[r²SCAN+U] Rb3NiO2(O2)2 (P-1, triclinic): maximum magnetic moment on an individual atom = 0.78 μ_B, spontaneous magnetization = 0.00 T, energetic preference for ferromagnetism over the lowest-lying alternative ordering = -5 meV per magnetic atom
[r²SCAN] NaHfI5 (P-1, triclinic): V/N = 42.0 Å^3/atom
[r²SCAN+D3] CaF2·3H2O (P1, triclinic): magnetic moment per atom = 0.00 Bohr magnetons per atom
[PBE] SnC2O4 (tin(II) oxalate) (C2/c, monoclinic): magnetic moment per atom = 0.00 Bohr magnetons per atom
[PBE] DyPd2Ga (Pnma): theoretical density = 9.97 g/cm3, decomposition energy ΔEd (compound minus competing phases) = -39 meV/atom, total DOS at the Fermi energy = 0.58 per eV per atom
[PBE] ScSBr (Pmmn, orthorhombic): ΔEf = -1.87 eV per atom
[PBE] Mo2Ni7Zn (C2/m, monoclinic): magnetic moment per atom = 0.00 Bohr magnetons per atom
[r²SCAN+rVV10] Ba2PbSn2S5 (P-1, triclinic): V/N = 27.6 Å^3/atom
[r²SCAN] KPF6 (potassium hexafluorophosphate) (P6_3/m, hexagonal): magnetic moment per atom = 0.00 Bohr magnetons per atom
[r²SCAN] CaMgTe2 (P-42_1m, tetragonal): magnetic moment per atom = 0.00 Bohr magnetons per atom
[r²SCAN] CaLuRu2B4 (Pmc2_1, orthorhombic): ΔEf = -0.51 eV per atom
[PBE] Lu2Pt2Pb (P4/mbm, tetragonal): V/N = 21.9 Å^3/atom
[r²SCAN] NaRh2B2 (Fddd, orthorhombic): magnetic moment per atom = 0.00 Bohr magnetons per atom
[r²SCAN+U+rVV10] Fe2CrBr6 (P21/c): ΔEf = -0.86 eV per atom
[r²SCAN+rVV10] TlAgTeO3 (Iba2): theoretical density = 7.78 g/cm3, decomposition energy ΔEd (compound minus competing phases) = 44 meV/atom, cohesive energy (E_coh) = 3.61 eV per atom
[r²SCAN] LaOs2B2 (Fddd): shear elastic modulus = 66 GPa, Young's modulus of elasticity = 179 GPa
[r²SCAN+U+rVV10] Rb3CrCl5 (C2/c, monoclinic) (remark: the magnetic order is undecided): maximum magnetic moment on an individual atom = 3.41 μ_B, spontaneous magnetization = 0.18 T, energetic preference for ferromagnetism over the lowest-lying alternative ordering = 0.0 meV per magnetic atom
[r²SCAN+D4] P2S18 (C2, monoclinic): V/N = 27.7 Å^3/atom
[GW (G0W0@r²SCAN)] SiO(SO4) (I212121): calculated band-gap energy = 9.80 eV
[r²SCAN] OsZn (P-6m2, hexagonal): V/N = 13.8 Å^3/atom
[r²SCANh] M'-lutetium tantalate (P2/c, monoclinic): calculated direct band gap = 5.91 eV, theoretical density = 9.81 g/cm3; vs experimental value: LuTaO4 (phase not stated): density = 9.75 g/cm³
[a learned potential, Reuss's bound at 300 K, on a structure that the potential relaxed and DFT didn't] Cr3Ir4O14 (P4_2/mnm, tetragonal): MLIP-predicted bulk modulus (Reuss average) at room temperature = 250.7 GPa
[r²SCAN+U] 12R-BaFeO3 (R-3m): theoretical density = 6.12 g/cm3, decomposition energy ΔEd (compound minus competing phases) = 8 meV/atom, total DOS at the Fermi energy = 0.12 per eV per atom; vs experimental value: BaFeO3 (perovskite type): density = 6.303 g/cm³ (X-ray cell volume)
[PBE] ZrTi2Nb6 (P-3m1, trigonal): ΔEf = 0.03 eV per atom
[r²SCAN] Co2NiPt (P42/mmc): theoretical density = 12.78 g/cm3, cohesive energy (E_coh) = 5.05 eV per atom, total DOS at the Fermi energy = 0.696 per eV per atom
[r²SCAN] MnFeSi2N4 (P2_1, monoclinic): V/N = 10.5 Å^3/atom
[HSE06] NaF (sodium fluoride) (Cmmm, orthorhombic): calculated band-gap energy = 7.84 eV; vs experimental value: NaF (Fm-3m): band gap = 11.5 eV (approximate value)
[a study of an altermagnet's splitting in HSE06 (with r²SCAN+U's k-mesh correction)] orthorhombic yttrium chromite: HSE06 mean altermagnetic band splitting = 0.019 eV
[r²SCAN] LiMgMn2S4 (P1, triclinic): V/N = 21.0 Å^3/atom
[PBE] MnCr(BO3)2 (P-1): maximum magnetic moment on an individual atom = 3.29 μ_B, spontaneous magnetization = 0.00 T, energetic preference for ferromagnetism over the lowest-lying alternative ordering = -26 meV per magnetic atom
[r²SCAN+U] Cu2Co7O9 (C2/m): magnetic moment per atom = 0.00 Bohr magnetons per atom
[PBE] Sr3Ca5Ni (P3m1, trigonal): ΔEf = -0.02 eV per atom